{"formula": "La6LuScO2", "sg": "Fm-3m, #225", "case": "-1% (001) biaxial strain", "xc": "HISS+SOC", "theoretical band gap Eg [eV]": 0.0}